compound; space group; system; theory; result
copper iron scandium oxide (Cu₂FeSc₃O₇); R3m; -; r2SCAN+U; formation energy from the elements -2.71 eV atom⁻¹
Mg₃V₇Si₅O₂₀; C2/m; -; r2SCAN+U; "shear modulus 113 GPa; E-modulus 286 GPa"
Rb2CuS2; Immm; -; HSE06; computed direct gap E_g^dir 1.56 eV
Ag₂CdGeTe₄; P4̄2m; -; HSE06 with spin-orbit coupling; "HSE06+SOC band gap 0.00 eV; signed inversion gap at the HSE06 level (positive if normal, negative if inverted) 0.17 eV"
RbTlI2Br2; Pnna; start: r²SCAN; GW (G0W0 from r2SCAN); computed band gap 3.85 eV
FeSiB; C2/m; -; r2SCAN; "theoretical density 5.25 g/cc; energy above the convex hull of competing phases 58 meV atom⁻¹; cohesive energy E_c 5.35 eV atom⁻¹; D(E_F) 0.09 per eV per atom"
copper magnesium chromium telluride (CuMgCrTe₃); C2/m; -; r2SCAN+rVV10; "theoretical density 5.96 g/cc; energy above the convex hull of competing phases 103 meV atom⁻¹; cohesive energy E_c 3.34 eV atom⁻¹"
ScAlP2; Pmn21; -; r2SCAN+rVV10; magnetic moment 0.00 μB per atom